Computed values

Q: What does r2SCAN+rVV10 give for ordered GaTe₀.₅Se₀.₅ (space group P6₃mc)?
A: The B0 is 29 GPa.

Q: What does SevenNet-l3i5 (machine-learned potential) give for the Co-Pt-Pd compound Co₃Pt₂Pd (space group P4/mmm)?
A: The B0 is 178 GPa.